{"formula": "tetragonal Mn₂PdZn", "sg": "P4/mmm", "xc": "PBE", "remark": "not the ground state", "lowest optical phonon at the zone centre (negative if imaginary) [cm⁻¹]": 132.3}
{"formula": "GeSi8C", "sg": "Imm2", "xc": "PBE", "lattice constant a [Å]": 3.728, "lattice constant b [Å]": 3.728, "lattice constant c [Å]": 26.49, "density [g/cm³]": 2.791, "mean distance to the nearest neighbour [Å]": 2.265, "shortest distance from C to its first shell of neighbours [Å]": 2.102}